First-principles data

When an anatase TiO2/SnO2 (100) superlattice (3 and 1 cation planes in turn, stress-free, space group Pmma) is calculated with GGA-PBEsol (remark: not checked against measurements), the lowest non-acoustic phonon frequency at the gamma point (48-atom cell, LO-TO splitting omitted) is 43 cm-1 and the maximum zone-center optical frequency ω_max for the 48-atom cell excluding LO-TO splitting is 837 cm-1.